{"compound": "AlO* dissociation to Al* and O* on the Mo(111) surface", "method": "r²SCAN+rVV10//rev-vdW-DF2", "remark": "the same calculation in rev-vdW-DF2 missed its lab check; the barrier may be too low, as DFT didn't follow the whole path", "activation energy from the adsorbed reactant [eV]": 0.89}
{"compound": "bond scission of adsorbed SiHOH that gives SiOH* and H* on ruthenium (10-11)", "method": "r²SCAN+rVV10//rev-vdW-DF2", "remark": "the same calculation in rev-vdW-DF2 missed its lab check", "activation energy from the adsorbed reactant [eV]": 0.03}
{"compound": "bond scission of adsorbed CH2CH that gives CH2C* and H* on iridium (211)", "method": "RPBE//rev-vdW-DF2", "activation energy from the adsorbed reactant [eV]": 0.70}
{"compound": "bond scission of adsorbed CH2CHCHC that gives CHCHCHC* and H* on rhodium (111)", "method": "rev-vdW-DF2", "remark": "this method missed its lab check", "activation energy from the adsorbed reactant [eV]": 0.61}